At the r²SCAN level, rock-salt ytterbium phosphide shows a mean Bader basin volume (Yb) of 15.1 Å³ and a mean Bader basin volume (P) of 29.0 Å³. At the r²SCAN level, ScHf₄N₅ (I4/m, #87) shows a mean Bader basin volume (Sc) of 8.8 Å³, a mean Bader basin volume (Hf) of 11.1 Å³ and a mean Bader basin volume (N) of 12.4 Å³. According to r²SCAN+rVV10, KLiPbS₂ (C2/m, #12) has a mean Bader basin volume (K) of 21.8 Å³, a mean Bader basin volume (Li) of 3.4 Å³, a mean Bader basin volume (Pb) of 32.8 Å³ and a mean Bader basin volume (S) of 36.0 Å³. At the r²SCAN level, V₃Ni₆Ga (P2₁/m, #11) shows a mean Bader basin volume (V) of 9.9 Å³, a mean Bader basin volume (Ni) of 12.2 Å³ and a mean Bader basin volume (Ga) of 11.6 Å³. At the r²SCAN level, SrPoO₃ (P2₁/c, #14) shows a mean Bader basin volume (Sr) of 17.2 Å³, a mean Bader basin volume (Po) of 19.7 Å³ and a mean Bader basin volume (O) of 16.7 Å³. At the r²SCAN level, LaPd₄In₂Al (R-3m, #166) shows a mean Bader basin volume (La) of 22.9 Å³, a mean Bader basin volume (Pd) of 21.9 Å³, a mean Bader basin volume (In) of 18.4 Å³ and a mean Bader basin volume (Al) of 7.7 Å³. At the r²SCAN level, Na₃Ag₂HP₄O₁₄ (P-1, #2) shows a mean Bader basin volume (Na) of 8.7 Å³, a mean Bader basin volume (Ag) of 17.3 Å³, a mean Bader basin volume (H) of 1.1 Å³, a mean Bader basin volume (P) of 2.9 Å³ and a mean Bader basin volume (O) of 16.4 Å³. According to r²SCAN, Hf3C2 (Fddd) has a mean Bader basin volume (Hf) of 15.3 Å³ and a mean Bader basin volume (C) of 14.4 Å³. At the r²SCAN level, Ti₂CAs (R3m, #160) shows a mean Bader basin volume (Ti) of 9.3 Å³, a mean Bader basin volume (C) of 13.4 Å³ and a mean Bader basin volume (As) of 21.1 Å³. At the r²SCAN+U level, Bi₂CuPtO₆ (P2₁/c, #14) shows a mean Bader basin volume (Bi) of 18.1 Å³, a mean Bader basin volume (Cu) of 10.0 Å³, a mean Bader basin volume (Pt) of 12.6 Å³ and a mean Bader basin volume (O) of 11.9 Å³. According to r²SCAN, Rb10Au4S (R-3m) has a mean Bader basin volume (Rb) of 36.1 Å³, a mean Bader basin volume (Au) of 64.7 Å³ and a mean Bader basin volume (S) of 51.1 Å³. At the r²SCAN+rVV10 level, C₁₅H₁₆FeO₂ (P2₁, #4) shows a mean Bader basin volume (Fe) of 10.1 Å³, a mean Bader basin volume (H) of 6.5 Å³, a mean Bader basin volume (C) of 9.6 Å³ and a mean Bader basin volume (O) of 16.6 Å³. At the r²SCAN level, Ca₆N₃H₂ (C2/m, #12) shows a mean Bader basin volume (Ca) of 14.8 Å³, a mean Bader basin volume (N) of 20.8 Å³ and a mean Bader basin volume (H) of 16.5 Å³. According to r²SCAN+rVV10, Rb₂PaCl₆ (P-3m1, #164) has a mean Bader basin volume (Rb) of 28.7 Å³, a mean Bader basin volume (Pa) of 19.3 Å³ and a mean Bader basin volume (Cl) of 32.4 Å³. At the r²SCAN level, Sr₂Pd₁₂Si₇ (P-6, #174) shows a mean Bader basin volume (Sr) of 16.6 Å³, a mean Bader basin volume (Pd) of 17.6 Å³ and a mean Bader basin volume (Si) of 13.2 Å³. According to r²SCAN+U, TlCrP₂O₇ (P2₁/c, #14) has a mean Bader basin volume (Tl) of 29.1 Å³, a mean Bader basin volume (Cr) of 7.7 Å³, a mean Bader basin volume (P) of 2.8 Å³ and a mean Bader basin volume (O) of 14.8 Å³. According to r²SCAN, Ni₆InAs (P4/mmm, #123) has a mean Bader basin volume (Ni) of 11.2 Å³, a mean Bader basin volume (In) of 14.0 Å³ and a mean Bader basin volume (As) of 13.8 Å³. At the r²SCAN level, LaSn₅ (Immm, #71) shows a mean Bader basin volume (La) of 24.9 Å³ and a mean Bader basin volume (Sn) of 29.1 Å³. At the r²SCAN level, Y₂AuZn₁₆ (R3m, #160) shows a mean Bader basin volume (Y) of 16.3 Å³, a mean Bader basin volume (Au) of 21.8 Å³ and a mean Bader basin volume (Zn) of 15.1 Å³. According to r²SCAN, Co₃Ni₂Pt₄ (C2/m, #12) has a mean Bader basin volume (Co) of 10.1 Å³, a mean Bader basin volume (Ni) of 10.2 Å³ and a mean Bader basin volume (Pt) of 16.6 Å³. At the r²SCAN level, Pt₃Ga (I4/mcm, #140) shows a mean Bader basin volume (Pt) of 16.6 Å³ and a mean Bader basin volume (Ga) of 9.9 Å³. At the r²SCAN+rVV10 level, PbInSe₂ (Cm, #8) shows a mean Bader basin volume (Pb) of 27.6 Å³, a mean Bader basin volume (In) of 22.9 Å³ and a mean Bader basin volume (Se) of 33.5 Å³. According to r²SCAN+U, Zn₂MnTaO₆ (P1, #1) has a mean Bader basin volume (Zn) of 9.4 Å³, a mean Bader basin volume (Mn) of 8.0 Å³, a mean Bader basin volume (Ta) of 9.0 Å³ and a mean Bader basin volume (O) of 12.0 Å³. At the r²SCAN+rVV10 level, C₃₇H₂₈O₄ (I-4, #82) shows a mean Bader basin volume (C) of 11.7 Å³, a mean Bader basin volume (H) of 6.3 Å³ and a mean Bader basin volume (O) of 13.6 Å³. At the r²SCAN level, Pb₂HgNpO₈ (Cmmm, #65) shows a mean Bader basin volume (Pb) of 14.4 Å³, a mean Bader basin volume (Hg) of 18.1 Å³, a mean Bader basin volume (Np) of 14.0 Å³ and a mean Bader basin volume (O) of 14.2 Å³. At the r²SCAN+rVV10 level, Ba₂Sn₃Sb₆ (Pnma, #62) shows a mean Bader basin volume (Ba) of 29.0 Å³, a mean Bader basin volume (Sn) of 30.1 Å³ and a mean Bader basin volume (Sb) of 37.0 Å³. According to r²SCAN, Ag₂Au₃Zn₃ (Immm, #71) has a mean Bader basin volume (Ag) of 16.3 Å³, a mean Bader basin volume (Au) of 20.0 Å³ and a mean Bader basin volume (Zn) of 11.9 Å³. At the r²SCAN level, Pd₅PbP (P4/mmm, #123) shows a mean Bader basin volume (Pd) of 16.4 Å³, a mean Bader basin volume (Pb) of 18.2 Å³ and a mean Bader basin volume (P) of 12.6 Å³. According to r²SCAN, Rb₄LiCd₃F₁₂ (Im-3m, #229) has a mean Bader basin volume (Rb) of 24.5 Å³, a mean Bader basin volume (Li) of 3.5 Å³, a mean Bader basin volume (Cd) of 13.0 Å³ and a mean Bader basin volume (F) of 15.3 Å³. According to r²SCAN, HfPdZn2 (F-43m) has a mean Bader basin volume (Hf) of 13.8 Å³, a mean Bader basin volume (Pd) of 20.2 Å³ and a mean Bader basin volume (Zn) of 14.6 Å³. At the r²SCAN level, dicalcium nitride (Fd-3m, #227) shows a mean Bader basin volume (Ca) of 17.1 Å³ and a mean Bader basin volume (N) of 23.0 Å³. At the r²SCAN level, Ni₁₂SiAs₃ (P4/mmm, #123) shows a mean Bader basin volume (Ni) of 10.3 Å³, a mean Bader basin volume (Si) of 10.9 Å³ and a mean Bader basin volume (As) of 13.9 Å³.